amorphous Sn53Hf23In17Ga7 oxide by DFT (r2SCAN) (remark: a learned potential made the glass) => static relative permittivity 15.7
amorphous aluminum silicon oxynitride (Al0.59Si0.41O0.749N0.638) by DFT (r2SCAN) (remark: a learned potential made the glass) => static relative permittivity 8.69